Calculated properties

Crystal & Space group & System & Theory & Calculated largest energy gap near the Fermi level [eV] & Calculated occupied-unoccupied gap [eV] \\
\hline
CsI$_{6}$K$_{2}$Y & R3, no. 146 & neutral Cs-on-K antisite defect (site 2 of 2), 30-atom cell & HSE06 & 4.657 & 4.657 \\
Cd$_{2}$S$_{5}$Se$_{2}$Zn$_{5}$ & R3m, no. 160 & Cl replacing S (site 4 of 5), 1 in 15 & HSE06 & 1.737 & 0.000 \\